Calculated properties

Mg3Sn, thin (0001)-oriented layer, about 10 Å thick, with Zn for the outermost Mg by LDA (remark: doubtful) => near-Fermi-level density of states (DOS, window half-width ≈ 0.2 eV) 0.437 states/eV per atom
ditungsten carbide (space group P-31m), neutral W vacancy (V_W), 27-atom cell, W-rich by rVV10 (remark: doubtful: it includes the strain energy of another functional's geometry) => E_form 1.1 eV
vacancy-ordered double perovskite potassium hexabromoplatinate(IV) (space group Fm-3m), (111) surface, 18.3 Å film by PW91 => VBM depth below vacuum 6.3 eV
ordered Sc0.5Ga0.5N (space group P3m1), (11-20) surface, 6.7 Å film by HSE => electron affinity (EA) 2.1 eV
TiOCl (space group Pmmn), sheet, 1 layer by LDA (remark: doubtful: it includes the strain energy of another functional's geometry) => ΔH_f -2.6 eV atom⁻¹
cadmium chloride (space group P-4m2), Cu substitutional on Cd (Cu_Cd), 1 in 8 by PBE+D3(BJ) => net spin magnetic moment per cell 1 μB, highest spin magnetic moment among all atomic sites 0.511 μB
Au2SbAsO8 (space group C2) by MACE-MPA-0+D3(BJ) (machine-learned potential) (remark: doubtful: it relaxed to a cell whose proportions differ from the given one's by over 8%) => polycrystalline shear modulus in the Voigt-Reuss-Hill approximation 7.34 GPa, VRH-averaged elastic modulus E 19.60 GPa, frequency of the highest optical mode at Γ in the computed cell 753.1 cm^-1, mixing energy relative to AuAsO4 and AuSbO4 in the C2/c structure 34.41 meV per atom, Poisson's ratio ν_H in the Hill approximation 0.336, longitudinal sound velocity v_l (polycrystalline) 2.228 km/s
SnPtS4 (space group C2/m), sheet, 1 layer by LDA (remark: doubtful: it includes the strain energy of another functional's geometry) => ΔH_f -0.5 eV atom⁻¹